formula  space group  functional  result
Nb6RuSn  Pm-3  PBEsol  Poisson's ratio (Voigt–Reuss–Hill average) 0.315; speed of sound (longitudinal, polycrystalline) 5.777 km/s; S-wave velocity of the polycrystalline material 3.000 km/s; elastic-constant Debye temperature T$_D$ 386.0 K
orthorhombic TaRh$_2$  Cmcm, No. 63  PBEsol  D(E) averaged from about 0.2 eV below to about 0.2 eV above E$_F$ 0.649 states/eV per atom